r2SCAN+rVV10 gives a top Cu atom (originally bonded to 3 Br) carrying 2 NH3 on CuBr(110) (1.78 nm² cell) (remark: a state is an ion pair, not a neutral adsorbed molecule; the whole slab distorted, so it may not be the real surface) a Bader charge on Cu of 0.56 e, a summed ligand Bader charge of 0.27 e, a displacement of the Cu atom away from the surface of 1.96 Å and a number of surface atoms still bonded to the Cu atom of 0.